First-principles data

formula; space group; method; result
ScTe2; C2/m; r2SCAN+rVV10; "ε_2 at 0.5 eV excluding the intraband (Drude) term 11; ε_2 at 0.75 eV excluding the intraband (Drude) term 9.3; ε_2 at 1 eV excluding the intraband (Drude) term 6.6; ε_2 at 1.25 eV excluding the intraband (Drude) term 8.0; ε_2 at 1.5 eV excluding the intraband (Drude) term 9.3; ε_2 at 2 eV excluding the intraband (Drude) term 15"
Ca2Pt3Sn; R-3m; DFT-r2SCAN; "ε_2 at 3 eV excluding the intraband (Drude) term 6.7; ε_2 at 5 eV excluding the intraband (Drude) term 5.4"
TaVGe4; C2/m; DFT-r2SCAN; "ε_2 at 0.5 eV excluding the intraband (Drude) term 27; ε_2 at 0.75 eV excluding the intraband (Drude) term 23; ε_2 at 1 eV excluding the intraband (Drude) term 23; ε_2 at 1.25 eV excluding the intraband (Drude) term 28; ε_2 at 1.5 eV excluding the intraband (Drude) term 31; ε_2 at 2 eV excluding the intraband (Drude) term 24"
SrYAu2Ge2; P-3m1; DFT-r2SCAN; "ε_2 at 0.5 eV excluding the intraband (Drude) term 25; ε_2 at 0.75 eV excluding the intraband (Drude) term 20; ε_2 at 1 eV excluding the intraband (Drude) term 34; ε_2 at 1.25 eV excluding the intraband (Drude) term 31; ε_2 at 1.5 eV excluding the intraband (Drude) term 29; ε_2 at 2 eV excluding the intraband (Drude) term 10"
Hf2Zr3Rh2; C2/m; DFT-r2SCAN; "ε_2 at 0.5 eV excluding the intraband (Drude) term 79; ε_2 at 0.75 eV excluding the intraband (Drude) term 54; ε_2 at 1 eV excluding the intraband (Drude) term 39; ε_2 at 1.25 eV excluding the intraband (Drude) term 33; ε_2 at 1.5 eV excluding the intraband (Drude) term 28; ε_2 at 2 eV excluding the intraband (Drude) term 22"
Ba2NiP2; C2/m; r2SCAN+rVV10; "ε_2 at 3 eV excluding the intraband (Drude) term 8.4; ε_2 at 5 eV excluding the intraband (Drude) term 6.9"
Hf3CoTe; P21/m; DFT-r2SCAN; "ε_2 at 0.5 eV excluding the intraband (Drude) term 53; ε_2 at 0.75 eV excluding the intraband (Drude) term 44; ε_2 at 1 eV excluding the intraband (Drude) term 37; ε_2 at 1.25 eV excluding the intraband (Drude) term 30; ε_2 at 1.5 eV excluding the intraband (Drude) term 25; ε_2 at 2 eV excluding the intraband (Drude) term 20"
Cm; Fm-3m; DFT-r2SCAN; "ε_2 at 0.5 eV excluding the intraband (Drude) term 72; ε_2 at 0.75 eV excluding the intraband (Drude) term 32; ε_2 at 1 eV excluding the intraband (Drude) term 31; ε_2 at 1.25 eV excluding the intraband (Drude) term 37; ε_2 at 1.5 eV excluding the intraband (Drude) term 40; ε_2 at 2 eV excluding the intraband (Drude) term 21"
Ca2ZnSn; P21/m; DFT-r2SCAN; "ε_2 at 0.5 eV excluding the intraband (Drude) term 5.5; ε_2 at 0.75 eV excluding the intraband (Drude) term 15; ε_2 at 1 eV excluding the intraband (Drude) term 26; ε_2 at 1.25 eV excluding the intraband (Drude) term 36; ε_2 at 1.5 eV excluding the intraband (Drude) term 29; ε_2 at 2 eV excluding the intraband (Drude) term 20"
Yb2Co12P7; P-6; DFT-r2SCAN; "ε_2 at 3 eV excluding the intraband (Drude) term 14; ε_2 at 5 eV excluding the intraband (Drude) term 7.6"
Zr2GaSb; P21/m; DFT-r2SCAN; "ε_2 at 3 eV excluding the intraband (Drude) term 12; ε_2 at 5 eV excluding the intraband (Drude) term 11"
SrScMg4; F-43m; DFT-r2SCAN; "ε_2 at 0.5 eV excluding the intraband (Drude) term 94; ε_2 at 0.75 eV excluding the intraband (Drude) term 77; ε_2 at 1 eV excluding the intraband (Drude) term 33; ε_2 at 1.25 eV excluding the intraband (Drude) term 13; ε_2 at 1.5 eV excluding the intraband (Drude) term 6.9; ε_2 at 2 eV excluding the intraband (Drude) term 8.6"
BaMg4Pd; Pmma; DFT-r2SCAN; "ε_2 at 0.5 eV excluding the intraband (Drude) term 83; ε_2 at 0.75 eV excluding the intraband (Drude) term 59; ε_2 at 1 eV excluding the intraband (Drude) term 36; ε_2 at 1.25 eV excluding the intraband (Drude) term 21; ε_2 at 1.5 eV excluding the intraband (Drude) term 14; ε_2 at 2 eV excluding the intraband (Drude) term 12"
Co5Al4Si; P4/mmm; DFT-r2SCAN; "ε_2 at 3 eV excluding the intraband (Drude) term 10; ε_2 at 5 eV excluding the intraband (Drude) term 9.3"
CuNi2O4; Fd-3m; r2SCAN+U; "ε_2 at 0.5 eV excluding the intraband (Drude) term 38; ε_2 at 0.75 eV excluding the intraband (Drude) term 26; ε_2 at 1 eV excluding the intraband (Drude) term 13; ε_2 at 1.25 eV excluding the intraband (Drude) term 8.2; ε_2 at 1.5 eV excluding the intraband (Drude) term 8.1; ε_2 at 2 eV excluding the intraband (Drude) term 3.9"
Nb14RhZn; Cmmm; DFT-r2SCAN; "ε_2 at 0.5 eV excluding the intraband (Drude) term 144; ε_2 at 0.75 eV excluding the intraband (Drude) term 85; ε_2 at 1 eV excluding the intraband (Drude) term 58; ε_2 at 1.25 eV excluding the intraband (Drude) term 41; ε_2 at 1.5 eV excluding the intraband (Drude) term 35; ε_2 at 2 eV excluding the intraband (Drude) term 25"
ZrCuZn3; P21/m; DFT-r2SCAN; "ε_2 at 0.5 eV excluding the intraband (Drude) term 81; ε_2 at 0.75 eV excluding the intraband (Drude) term 59; ε_2 at 1 eV excluding the intraband (Drude) term 44; ε_2 at 1.25 eV excluding the intraband (Drude) term 34; ε_2 at 1.5 eV excluding the intraband (Drude) term 23; ε_2 at 2 eV excluding the intraband (Drude) term 16"
Ca2PtZn; P21/m; DFT-r2SCAN; "ε_2 at 3 eV excluding the intraband (Drude) term 5.6; ε_2 at 5 eV excluding the intraband (Drude) term 4.5"
TiVCP; P63mc; DFT-r2SCAN; "ε_2 at 3 eV excluding the intraband (Drude) term 15; ε_2 at 5 eV excluding the intraband (Drude) term 12"
CrFeRh6; P4/mmm; DFT-r2SCAN; "ε_2 at 0.5 eV excluding the intraband (Drude) term 181; ε_2 at 0.75 eV excluding the intraband (Drude) term 91; ε_2 at 1 eV excluding the intraband (Drude) term 71; ε_2 at 1.25 eV excluding the intraband (Drude) term 58; ε_2 at 1.5 eV excluding the intraband (Drude) term 52; ε_2 at 2 eV excluding the intraband (Drude) term 35"
Ga3Ge; I4/mmm; DFT-r2SCAN; "ε_2 at 0.5 eV excluding the intraband (Drude) term 90; ε_2 at 0.75 eV excluding the intraband (Drude) term 72; ε_2 at 1 eV excluding the intraband (Drude) term 56; ε_2 at 1.25 eV excluding the intraband (Drude) term 52; ε_2 at 1.5 eV excluding the intraband (Drude) term 48; ε_2 at 2 eV excluding the intraband (Drude) term 34"
Rh2ZnIn; P4/mmm; DFT-r2SCAN; "ε_2 at 3 eV excluding the intraband (Drude) term 10; ε_2 at 5 eV excluding the intraband (Drude) term 5.0"
Mg3PtAg; Cmcm; DFT-r2SCAN; "ε_2 at 3 eV excluding the intraband (Drude) term 6.6; ε_2 at 5 eV excluding the intraband (Drude) term 2.5"
Ba3Rh3In; Cmcm; DFT-r2SCAN; "ε_2 at 3 eV excluding the intraband (Drude) term 13; ε_2 at 5 eV excluding the intraband (Drude) term 3.4"
FeZnSb2; P-3m1; DFT-r2SCAN; "ε_2 at 0.5 eV excluding the intraband (Drude) term 64; ε_2 at 0.75 eV excluding the intraband (Drude) term 43; ε_2 at 1 eV excluding the intraband (Drude) term 37; ε_2 at 1.25 eV excluding the intraband (Drude) term 37; ε_2 at 1.5 eV excluding the intraband (Drude) term 33; ε_2 at 2 eV excluding the intraband (Drude) term 25"
LiBiSn2Se4; P2/m; r2SCAN+rVV10; "ε_2 at 3 eV excluding the intraband (Drude) term 17; ε_2 at 5 eV excluding the intraband (Drude) term 6.7"
Cu3MoS4; P-43m; DFT-r2SCAN; "ε_2 at 0.5 eV excluding the intraband (Drude) term 3.0; ε_2 at 0.75 eV excluding the intraband (Drude) term 3.9; ε_2 at 1 eV excluding the intraband (Drude) term 1.1; ε_2 at 1.25 eV excluding the intraband (Drude) term 0.32; ε_2 at 1.5 eV excluding the intraband (Drude) term 0.09; ε_2 at 2 eV excluding the intraband (Drude) term 2.6"
La2Rh3IrGa4; P-4m2; DFT-r2SCAN; "ε_2 at 0.5 eV excluding the intraband (Drude) term 34; ε_2 at 0.75 eV excluding the intraband (Drude) term 29; ε_2 at 1 eV excluding the intraband (Drude) term 22; ε_2 at 1.25 eV excluding the intraband (Drude) term 24; ε_2 at 1.5 eV excluding the intraband (Drude) term 23; ε_2 at 2 eV excluding the intraband (Drude) term 21"
Pd4Cu5; Immm; DFT-r2SCAN; "ε_2 at 0.5 eV excluding the intraband (Drude) term 49; ε_2 at 0.75 eV excluding the intraband (Drude) term 36; ε_2 at 1 eV excluding the intraband (Drude) term 31; ε_2 at 1.25 eV excluding the intraband (Drude) term 26; ε_2 at 1.5 eV excluding the intraband (Drude) term 22; ε_2 at 2 eV excluding the intraband (Drude) term 15"
Y2IrInC; P4/mmm; DFT-r2SCAN; "ε_2 at 3 eV excluding the intraband (Drude) term 11; ε_2 at 5 eV excluding the intraband (Drude) term 5.4"
ZrCuAgIn; F-43m; DFT-r2SCAN; "ε_2 at 0.5 eV excluding the intraband (Drude) term 1.5; ε_2 at 0.75 eV excluding the intraband (Drude) term 6.1; ε_2 at 1 eV excluding the intraband (Drude) term 11; ε_2 at 1.25 eV excluding the intraband (Drude) term 15; ε_2 at 1.5 eV excluding the intraband (Drude) term 19; ε_2 at 2 eV excluding the intraband (Drude) term 14"
Pd7Au3Zn2; Fmmm; DFT-r2SCAN; "ε_2 at 0.5 eV excluding the intraband (Drude) term 74; ε_2 at 0.75 eV excluding the intraband (Drude) term 44; ε_2 at 1 eV excluding the intraband (Drude) term 33; ε_2 at 1.25 eV excluding the intraband (Drude) term 26; ε_2 at 1.5 eV excluding the intraband (Drude) term 21; ε_2 at 2 eV excluding the intraband (Drude) term 17"